DFT results

* ScGaAl2N4 (Pm, #6), C_N center (next to 3 Al and 1 Sc), +3% biaxial strain in the (010) plane ({11-20} of the parent hexagonal lattice), 1 in 16 substituted: DFT-PBEsol calculated widest gap near the Fermi level 1.982 eV, calculated gap between filled and empty levels 0.543 eV
* CdSn2Te3 (P-3m1), neutral Sn-on-Cd antisite, 24-atom cell, from the pure elements: DFT-PBE (remark: doubtful) defect formation energy -0.05 eV
* Cr2Si2TeS5, atomically thin sheet: DFT-PBE (remark: not the ground state; doubtful) ionization potential 5.44 eV
* SnSiC2 (R3m, #160), (11-20)-oriented surface, thickness t = 10.0 Å: DFT (LDA) (remark: doubtful: it includes the strain energy of another functional's geometry) surface energy 2.15 J/m²
* TaWMoP3 (P3m1), neutral Ta interstitial, 24-atom cell: SCAN density of states within about 0.4 eV of the Fermi level 0.426 states/eV per atom
* InGaAlAs3 (Pm, #6): DFT-PBEsol calculated band gap 0.43 eV
* In5AlP6 (P-4m2, #115), Al_In^{×} center (site 3 of 3), 24-atom supercell: DFT-PBE mean outward shift of the defect site's first shell of neighbours -0.153 Å, largest shift of a host atom 0.155 Å
* tetragonal Pt3Al (P4/mbm, #127), Pd_Pt center (site 1 of 3), site fraction 1/24: MACE-MPA-0 (machine-learned potential) substitution energy 0.11 eV
* In2GaAl2As5 (R3m, #160), (11-20)-oriented surface, thickness t = 8.3 Å: PBE+D3(BJ) electron affinity 3.87 eV
* α-quartz silica (P3_221, #154), (0001)-oriented surface, thickness t = 9.1 Å: PBEsol+D3 calculated band gap 3.74 eV [experiment: bulk SiO2 (quartz, P3121): band gap = 9.0 eV (approximate)]
* CdHgZn2S4 (P3m1), (11-20) surface, 10.0 Å film: vdW-DF-cx electron affinity 4.05 eV
* YIn2Ga3N6 (P31m, #157): PET-OMAD-S (machine-learned potential) bulk modulus 141 GPa